ordered CdS0.75Se0.25 (space group No. 160), Al on the Cd site (Al_Cd) (site 1 of 8), 1 of 24 replaced; HSE06 (remark: doubtful: the cell, or its vacuum, may be too small for this result); computed largest gap near EF 1.017 eV
YHSe2, neutral missing Se atom (v_Se) (4-fold site) in a sheet, simulation box of 32 atoms; HSEsol; computed largest gap near EF 1.962 eV; computed E_LUMO − E_HOMO 0.746 eV; total spin moment ms of the cell 0.000 μ_B; largest single-site spin moment (m_max) 0.103 μ_B
Ba2MgUO6 (space group Fm-3m); DD-RSH-CAM; computed largest gap near EF 5.513 eV; computed E_LUMO − E_HOMO 5.513 eV
BaTl2S2 (space group No. 166), In on the Tl site (In_Tl), 1 of 14 replaced; r²SCAN; computed largest gap near EF 1.816 eV; computed E_LUMO − E_HOMO 1.816 eV